At the r2SCAN+rVV10 level, the (110) facet of Cr1 O9 S1 U1 (P-1) shows an ionisation potential from a semi-local functional of 8.88 eV and an electron affinity (semilocal DFT) of 6.50 eV.
At the DFT code (PBEsol) level, Si: the Si(001) surface with 1 Al, 2 O and 1 H added, structure d858fd shows a relative energy (starting structure = 0) of -0.76 eV.
At the r2SCAN level, YRhO3 (R-3c) shows a calculated band gap E_g of 1.31 eV.
According to HSE06 multiphonon capture (equal parabolas, linear coupling) plus radiative capture, C in Al27Ga3In6N36 has a log10 of the hole-capture rate coefficient of -9.92 cm³/s.
At the r2SCAN level, Pt5Ga (P-62m) shows a formation energy per atom of -0.22 eV per atom.
According to r2SCAN, ordered GeTe0.25S0.75 (R3) has a magnetic moment of 0.00 μB/atom.
According to HSE06, PbFCl-type yttrium oxychloride has a calculated band gap E_g of 6.42 eV.
According to effective-mass theory with HSE06 parameters and dopant level, InP doped with Cd to 1×10¹³ cm⁻³ at a strain of +0.5% (remark: the next with an even envelope) has an energy gap to the next level of 24.3 meV.
At the VASP (PBE-D3) level, ATS-SiO2 (355 K, 1 bar) (SF6/N2 mixture, 10% SF6) shows an adsorbent selectivity of 160.
At the r2SCAN level, Y3O4Br (Cmcm) shows a volume per atom of 17.3 A^3/atom.
According to PBE, YCo2Si2 (yttrium cobalt silicide) (I4/mmm) has a magnetic moment of 0.00 μB/atom.
According to HSE06, Sc4Sn3O12 (scandium tin oxide) (P-1) has a calculated band gap E_g of 4.78 eV.
At the r2SCAN level, PbHgF6 (lead mercury fluoride) (R-3) shows a volume per atom of 16.0 A^3/atom.
According to learned potential, on a structure that it relaxed and DFT didn't, the (103) facet of Br2 Pd2 S1 (I41/amd) has a MLIP adsorption energy of CO (MLIP-relaxed structure) of -1.17 eV.
At the r2SCAN level, ThRu2Si2 (thorium ruthenium silicide) (I4/mmm) shows a calculated band gap E_g of 0.00 eV.
According to r2SCAN, In2Ti4N5 (indium titanium nitride) (P-3m1) has a magnetic moment of 0.00 μB/atom.